At the PBEsol+SOC + Landauer transport level, chlorine at a Σ5 (001) twist grain boundary in face-centered cubic iridium (replacing Ir, 1.35 solute atoms per nm²) (remark: the same calculation in r2SCAN missed its lab check on pure metals' clean boundaries; may not be converged) shows a ΔRA relative to the clean boundary of 0.062 fΩ m², a resistance–area product (RA) of 0.673 fΩ m², an average probability of electron reflection of 56.4 % and a Landauer–Büttiker conductance per unit area of 0.8379 ×10¹⁵ S/m². According to LAK + Landauer transport, B solute at the bcc W Σ3 (110) twist boundary (interstitial solute, N/A = 4.69 nm⁻²) (remark: the same calculation in r2SCAN missed its lab check on pure metals' clean boundaries; the functionals differ widely on the added resistance; may not be converged) has a ΔRA relative to the clean boundary of -0.090 fΩ m², a resistance–area product (RA) of 1.98 fΩ m², an average probability of electron reflection of 58.0 % and a Landauer–Büttiker conductance per unit area of 0.2932 ×10¹⁵ S/m². According to r2SCAN + Landauer transport, Zn-doped Σ7 (111) twist grain boundary in fcc Cu (replacing Cu, 0.86 solute atoms per nm²) (remark: this method missed its lab check on pure metals' clean boundaries; the solute changed the boundary's structure; may not be converged) has a ΔRA relative to the clean boundary of -0.007 fΩ m², a resistance–area product (RA) of 0.0965 fΩ m², an average probability of electron reflection of 9.73 % and a Landauer–Büttiker conductance per unit area of 1.008 ×10¹⁵ S/m².